Relaxed structures from a DFT study of Pb on Y's site in YAl3N4 (Cm)

They can include metastable forms and reference structures, such as a clean host or a free molecule. Learned potentials proposed many of the starting structures, and made any amorphous part.

A periodic cell (Al27N36PbY8, atomic moments summing to 0.7 μB), relaxed in HSE06:
72
Lattice="0 -9.8123 0 9.1326 0 5.0285 -8.6343 -4.9061 5.0669" pbc="T T T"
Y 0.006 -6.594 0.006
Y 0.005 -3.22 0.008
N 0.137 -4.908 1.3
N 0.158 -8.223 1.383
N 0.161 -1.598 1.392
Al 1.878 -8.204 2.099
Al 1.837 -4.906 2.072
Al 1.881 -1.61 2.103
Al -1.331 -4.909 2.438
Al -1.348 -8.2 2.466
Al -1.347 -1.617 2.468
N 4.68 -8.167 3.44
N -1.208 -6.548 3.426
N 4.701 -4.909 3.438
N -1.206 -3.27 3.428
N 4.68 -1.651 3.439
N -1.235 -9.815 3.477
N 7.066 -9.808 3.892
N 1.284 -4.905 3.946
N 1.29 -11.442 3.974
N -4.637 -9.81 3.979
N 1.29 -8.183 3.969
N -4.621 -6.546 3.985
N -4.62 -3.261 3.984
Al -5.524 -11.447 4.487
Al 0.391 -9.812 4.487
Al -5.524 -8.175 4.488
Al 6.286 -8.153 4.467
Al 0.401 -6.543 4.461
Al -5.495 -4.904 4.522
Al 6.32 -4.905 4.466
Al 0.402 -3.268 4.462
Al 6.287 -1.655 4.466
Y -2.692 -6.55 5.048
Y 3.208 -4.905 5.043
Y -2.692 -3.264 5.049
Y 3.207 -11.445 5.059
Y -2.724 -9.814 5.081
Y 3.204 -8.177 5.057
N -2.573 -11.456 6.41
N 3.35 -9.811 6.397
N -2.572 -8.171 6.409
N 3.352 -6.538 6.389
N -2.579 -4.908 6.376
N 3.354 -3.273 6.39
N -5.83 -11.451 6.526
N 0.096 -9.811 6.532
N -5.829 -8.174 6.527
N 6.02 -8.175 6.508
N 0.098 -6.536 6.52
N 6.019 -4.904 6.508
N 0.099 -3.274 6.523
N 6.021 -1.633 6.506
N -5.777 -4.907 6.553
Al 5.055 -9.81 7.137
Al 5.056 -6.535 7.138
Al -0.88 -4.905 7.128
Al 5.057 -3.273 7.138
Al -0.869 -11.448 7.156
Al -0.868 -8.174 7.155
Al -4.06 -11.449 7.514
Al 1.871 -9.813 7.513
Al -4.059 -8.181 7.514
Al 1.873 -6.551 7.504
Al -4.028 -4.909 7.527
Al 1.874 -3.263 7.503
N 1.993 -11.449 8.493
N 1.993 -8.178 8.494
N 2.078 -4.905 8.465
N -1.428 -11.446 9.028
N -1.429 -8.173 9.028
Pb 0.444 -4.915 10.03

A periodic cell (Al27N36PbY8, charge +1), relaxed in DD-RSH-CAM:
72
Lattice="0 -9.8123 0 9.1326 0 5.0285 -8.6343 -4.9061 5.0669" pbc="T T T"
N 0.148 -8.236 1.321
N 0.147 -4.907 1.309
N 0.149 -1.577 1.32
Al 1.883 -8.196 2.083
Al 1.85 -4.905 2.073
Al 1.884 -1.614 2.083
Al -1.329 -4.907 2.432
Al -1.354 -1.616 2.45
Al -1.354 -8.197 2.452
N -1.218 -9.813 3.445
N 4.722 -8.184 3.444
N -1.2 -6.555 3.414
N 4.714 -4.907 3.429
N -1.197 -3.258 3.413
N 4.722 -1.631 3.442
N 1.303 -8.179 3.936
N 1.296 -4.904 3.943
N 1.304 -1.63 3.938
N -4.628 -9.809 3.966
N -4.629 -6.529 3.98
N -4.627 -3.276 3.979
Al 0.41 -6.542 4.441
Al 0.412 -3.266 4.44
Al -5.518 -11.445 4.476
Al 0.401 -9.811 4.459
Al -5.519 -8.174 4.476
Al 6.314 -8.142 4.468
Al -5.501 -4.903 4.526
Al 6.324 -4.904 4.452
Al 6.315 -1.666 4.467
Y 3.216 -8.166 5.044
Y -2.69 -6.54 5.04
Y 3.215 -4.905 5.031
Y -2.688 -3.274 5.039
Y 3.219 -1.645 5.044
Y -2.709 -9.814 5.055
N -2.57 -11.458 6.382
N 3.346 -9.811 6.366
N -2.57 -8.169 6.381
N 3.337 -6.525 6.394
N -2.555 -4.907 6.393
N 3.337 -3.286 6.395
N -5.825 -11.456 6.524
N 0.102 -9.811 6.509
N -5.825 -8.166 6.524
N 6.023 -8.174 6.494
N 0.109 -6.539 6.512
N -5.785 -4.904 6.543
N 6.021 -4.904 6.5
N 0.108 -3.27 6.513
N 6.023 -1.633 6.492
Al -0.868 -11.443 7.133
Al 5.045 -9.809 7.121
Al -0.868 -8.179 7.132
Al 5.049 -6.527 7.131
Al -0.845 -4.905 7.098
Al 5.049 -3.281 7.131
Al -4.037 -11.453 7.506
Al 1.877 -9.813 7.49
Al -4.037 -8.175 7.506
Al 1.861 -6.568 7.493
Al -4.029 -4.907 7.51
Al 1.86 -3.246 7.493
N 1.996 -11.445 8.488
N 1.995 -8.182 8.488
N 1.967 -4.907 8.542
N -1.409 -11.443 9.013
N -1.409 -8.175 9.013
N -1.396 -4.903 9.004
Y 0.511 -11.461 10.083
Y 0.511 -8.165 10.084
Pb 0.465 -4.906 10.065

A periodic cell (Al27N36PbY8, charge -1), relaxed in DD-RSH-CAM with forces of up to 0.18 eV/Å left:
72
Lattice="0 -9.8123 0 9.1326 0 5.0285 -8.6343 -4.9061 5.0669" pbc="T T T"
Y 0.014 -6.618 0.013
Y 0.012 -3.196 0.014
N 0.131 -4.908 1.282
N 0.21 -8.215 1.401
N 0.218 -1.613 1.415
Al 1.916 -8.224 2.106
Al 1.828 -4.906 2.056
Al 1.923 -1.592 2.111
Al -1.321 -4.909 2.434
Al -1.303 -8.2 2.459
Al -1.3 -1.619 2.462
N -1.194 -6.546 3.423
N 4.712 -4.909 3.433
N -1.192 -3.274 3.428
N -1.222 -9.816 3.482
N 4.616 -8.089 3.453
N 4.619 -1.725 3.453
N 6.693 -9.807 3.704
N 1.295 -4.906 3.944
N -4.623 -13.062 3.976
N 1.289 -11.441 4
N -4.618 -9.81 3.98
N 1.289 -8.184 3.992
N -4.624 -6.556 3.977
Al 6.244 -8.142 4.445
Al 6.247 -1.664 4.446
Al -5.521 -11.44 4.483
Al 0.396 -9.812 4.495
Al -5.52 -8.18 4.484
Al 0.402 -6.541 4.465
Al 6.328 -4.904 4.457
Al 0.404 -3.271 4.467
Al -5.49 -4.904 4.561
Y -2.702 -13.053 5.015
Y -2.701 -6.575 5.011
Y 3.22 -4.904 5.029
Pb 8.983 -0.013 4.952
Y 3.189 -11.448 5.078
Y -2.71 -9.813 5.082
Y 3.186 -8.174 5.075
N -2.587 -4.909 6.253
N -2.57 -11.454 6.409
N 3.362 -9.81 6.407
N -2.57 -8.173 6.407
N 3.347 -6.524 6.385
N 3.35 -3.286 6.388
N -5.825 -11.435 6.509
N 0.097 -9.811 6.545
N -5.82 -8.191 6.512
N 6.03 -8.17 6.516
N 0.097 -6.527 6.536
N 6.02 -4.905 6.513
N 0.099 -3.283 6.541
N 6.034 -1.638 6.514
N -5.73 -4.906 6.582
Al 5.07 -9.81 7.135
Al 5.048 -6.536 7.136
Al -0.934 -4.905 7.114
Al 5.05 -3.273 7.137
Al -0.87 -11.457 7.163
Al -0.871 -8.165 7.162
Al -4.072 -11.43 7.501
Al 1.878 -9.812 7.522
Al -4.069 -8.199 7.502
Al 1.892 -6.519 7.535
Al 1.893 -3.294 7.536
Al -3.82 -4.907 7.644
N 2 -11.449 8.496
N 1.999 -8.176 8.498
N 2.106 -4.904 8.518
N -1.421 -11.448 9.033
N -1.423 -8.171 9.033

A periodic cell (Al27N36PbY8, atomic moments summing to 0.8 μB), relaxed in DD-RSH-CAM:
72
Lattice="0 -9.8123 0 9.1326 0 5.0285 -8.6343 -4.9061 5.0669" pbc="T T T"
Y 0.006 -6.593 0.004
Y 0.005 -3.222 0.004
N 0.133 -4.908 1.296
N 0.154 -8.219 1.378
N 0.157 -1.605 1.388
Al 1.872 -8.203 2.099
Al 1.831 -4.906 2.071
Al 1.875 -1.612 2.103
Al -1.329 -4.909 2.439
Al -1.345 -8.199 2.466
Al -1.345 -1.619 2.469
N 4.683 -8.166 3.443
N -1.206 -6.548 3.431
N 4.703 -4.909 3.442
N -1.204 -3.27 3.433
N 4.683 -1.651 3.443
N -1.231 -9.815 3.479
N 7.067 -9.808 3.895
N 1.288 -4.905 3.948
N 1.293 -11.441 3.976
N -4.633 -9.81 3.98
N 1.294 -8.183 3.971
N -4.617 -6.546 3.987
N -4.616 -3.261 3.986
Al -5.523 -11.446 4.486
Al 0.391 -9.812 4.486
Al -5.523 -8.175 4.487
Al 6.287 -8.152 4.467
Al 0.401 -6.543 4.459
Al -5.492 -4.904 4.521
Al 6.32 -4.904 4.465
Al 0.402 -3.268 4.46
Al 6.288 -1.655 4.466
Y -2.692 -6.551 5.047
Y 3.208 -4.906 5.042
Y -2.692 -3.264 5.049
Y 3.208 -11.445 5.056
Y -2.723 -9.814 5.077
Y 3.205 -8.177 5.054
N -2.576 -11.455 6.404
N 3.347 -9.811 6.39
N -2.576 -8.172 6.402
N 3.349 -6.539 6.382
N -2.582 -4.908 6.372
N 3.351 -3.272 6.383
N -5.831 -11.451 6.53
N 0.094 -9.811 6.535
N -5.829 -8.174 6.53
N 6.018 -8.174 6.513
N 0.096 -6.536 6.523
N 6.017 -4.904 6.513
N 0.097 -3.274 6.527
N 6.02 -1.634 6.511
N -5.78 -4.907 6.557
Al 5.049 -9.81 7.136
Al 5.05 -6.535 7.138
Al -0.885 -4.905 7.128
Al 5.051 -3.273 7.138
Al -0.875 -11.448 7.155
Al -0.875 -8.174 7.154
Al -4.057 -11.448 7.514
Al 1.875 -9.813 7.512
Al -4.056 -8.181 7.515
Al 1.877 -6.553 7.503
Al -4.027 -4.908 7.527
Al 1.877 -3.261 7.502
N 1.996 -11.448 8.496
N 1.996 -8.179 8.497
N 2.088 -4.905 8.463
N -1.425 -11.446 9.029
N -1.426 -8.173 9.029
Pb 0.45 -4.916 10.029
